DFT results

crystal & symmetry & case & theory & remark & lowest optical phonon at the zone centre (negative if imaginary) [cm⁻¹] \\
\hline
Co6InSb & P4/mmm & - & PET-OMat-S (machine-learned potential) & - & 74.97 \\
AuAg2Sb4 & C2/m & - & PET-OMAD-S (machine-learned potential) & - & 30.54 \\
Pt₅Ti₂Al₇ & Cmmm, orthorhombic & - & EAM (force field) & doubtful: it relaxed to a cell whose proportions differ from the given one's by over 8% & 45.86 \\
ScSnF5 & Immm & - & PET-MAD-S 1.6 (machine-learned potential) & - & -108.2 \\
Sr₂MgGa₃ & Cm, monoclinic & - & MACE-MPA-0 (machine-learned potential) & - & 71.14 \\
K₂GaH₅ & P4/mmm, tetragonal & - & PET-OMat-S (machine-learned potential) & - & -184.1 \\
V₆Cr₅Zn & Immm, orthorhombic & - & DFT-PBEsol & - & 147.2 \\
V6PtAl & Pm-3 & - & MACE-MPA-0 (machine-learned potential) & - & 100.6 \\
C12H4Br4O2 & P21/c & at 2 GPa & HSE06+D3(BJ) & - & 42.17 \\
MnNiS₂O₈ & P3̄m1, trigonal & - & MACE-MPA-0 (machine-learned potential) & - & -36.81 \\
CuGe₂SeTe₂ & Imm2, orthorhombic & - & PET-OMat-S (machine-learned potential) & - & 43.26 \\
BeCu₃Te₄ & P4̄3m, cubic & - & HSE03+SOC & - & 61.64 \\